crystal & functional & interface separation energy [J/m^2] & shortest interatomic distance across the interface [Å] & interfacial dipole energy [eV] \\
\hline
tetragonal MgSiAs$_{2}$ (100) with a tetragonal GdVO$_{4}$ (110) overlayer & r2SCAN+rVV10 & 0.81 & 1.72 & -0.28 \\